Computed values

We ran HISS on a (11$\bar{2}$0) slab of BiLuO$_{3}$ [R3c, No. 161] (slab thickness = 5.9 Å) and found that its calculated VBM–CBM gap is 4.80 eV.
We ran r2SCAN on Ni$_{4}$Pt$_{4}$CoFe [P4mm, No. 99] and found that its enthalpy of formation is -0.13 eV per atom.
We ran r2SCAN on RuCo6Rh2 [Immm] and found that its density of electronic states g(E) within roughly 0.4 eV on either side of the Fermi level is 1.548 states/eV per atom.
We ran PET-OMAD-S (machine-learned potential) on a substitutional Zr impurity at the Ca site in Zn$_{3}$RuCa$_{2}$ [R$\bar{3}$m, No. 166] (1/8 substitution) and found that its substitution energy E$_{sub}$ is -0.07 eV.
When Ir$_{3}$Mn [I4/mmm, No. 139] is calculated with r2SCAN, the lattice parameter along the a axis is 3.815 Å and the length of lattice vector c is 7.665 Å.
We ran HSE12 on a substitutional P impurity at the S site (site 2 of 2) in Mn$_{2}$LaBaS$_{5}$ [P4/mmm, No. 123] (1/20 substitution) (remark: not the ground state) and found that its net spin magnetisation per cell is 35 Bohr magnetons and its largest single-site spin moment (m$_{max}$) is 4.290 Bohr magnetons.
Experimentally, ZnO (zincite, P63mc) has a formation enthalpy of -348.28 kJ/mol, or -1.8048 eV/atom (298 K). When zinc oxide [I4cm, No. 108] is calculated with r2SCAN-L (remark: doubtful: it includes the strain energy of another functional's geometry), the enthalpy of formation is -1.49 eV per atom.
We ran PBEsol on a substitutional Mo impurity at the vanadium site in L12 Pd$_{3}$V (11.1% Mo-doped) and found that its net spin magnetisation per cell is 11.65 Bohr magnetons and its largest single-site spin moment (m$_{max}$) is 1.448 Bohr magnetons.